Within HSEsol, Sc3GaAlN5 (R3m, No. 160) (-3% uniaxial strain along [0001]) is found to have a calculated band gap of 3.64 eV.
Within r²SCAN+D3(BJ)-ATM, Nb4Mo3Pt (Pmmm, No. 47) is found to have an energy of formation of -0.26 eV/atom.
Within PBEsol, RhCu2Al4 (Cmmm, No. 65) (remark: without LO-TO splitting) is found to have a top optical phonon of 376 cm-1.
CdI2-type hafnium disulphide (+4.5% shear strain between [1-100] and [11-20]) was studied in r²SCAN+D3(BJ) (remark: doubtful), where its lattice thermal conductivity along the c axis at 300 K equals 2.855 W/(m K).